SnGe9Si6 (space group R3m), neutral Ge vacancy (site 7 of 9), 48-atom cell, from the pure elements; optPBE-vdW (remark: doubtful: it includes the strain energy of another functional's geometry); ΔEf: 1.79 eV
NbWSi2C4 (space group P3m1, #156), neutral W vacancy defect (v_W), relative to the pure elements, supercell of 32 atoms; TM (remark: doubtful: it includes the strain energy of another functional's geometry); ΔEf: 2.34 eV
gunningite (H2ZnSO5), neutral S vacancy defect (v_S), relative to the pure elements, supercell of 36 atoms; r2SCAN+rVV10; ΔEf: 13.98 eV
ordered Zr0.5Ti1.5Ge (space group I4mm, #107), neutral N interstitial (N_i), relative to the pure elements, supercell of 30 atoms; HSE06 (remark: doubtful: it includes the strain energy of another functional's geometry); ΔEf: -0.90 eV
sodium scandium silver fluoride (Na2ScAgF6) (space group R3, #146), neutral F interstitial (F_i), relative to the pure elements, supercell of 30 atoms; HSE06 (remark: doubtful: it includes the strain energy of another functional's geometry); ΔEf: 0.02 eV
Nb2Co3Cu (space group R-3m), neutral Cu vacancy, 24-atom cell, from the pure elements; PBEsol; ΔEf: 1.72 eV
LaAg3Sb2 (space group P-3m1), neutral La interstitial, 36-atom cell, from the pure elements; HSE06 (remark: doubtful: it includes the strain energy of another functional's geometry); ΔEf: 3.43 eV
intermetallic YRhPt (space group Imma, #74), neutral Y on the Pt site (Y_Pt), relative to the pure elements, supercell of 36 atoms; HSE06 (remark: doubtful: it includes the strain energy of another functional's geometry); ΔEf: 1.72 eV
titanium molybdenum tantalum silicide (TiMo2TaSi4) (space group Pmm2, #25), neutral Si vacancy defect (v_Si) (next to 4 Mo, 6 Si, 1 Ta and 1 Ti), relative to the pure elements, supercell of 32 atoms; PBEsol; ΔEf: 2.56 eV
tantalum molybdenum aluminum nitride (Ta2MoAlN2) (space group P4/nmm, #129), neutral Ta vacancy defect (v_Ta) (site 1 of 2), relative to the pure elements, supercell of 48 atoms; HSE06 (remark: doubtful: it includes the strain energy of another functional's geometry); ΔEf: 2.93 eV
intermetallic RuCoAl2 (space group Pmm2, #25), neutral Ru vacancy defect (v_Ru) (next to 8 Al), relative to the pure elements, supercell of 24 atoms; r2SCAN+SOC; ΔEf: 1.61 eV
MnFe4Ni (space group P-1), neutral Fe vacancy (next to 9 Fe, 1 Mn and 2 Ni), 36-atom cell, from the pure elements; PBEsol (remark: doubtful); ΔEf: 2.34 eV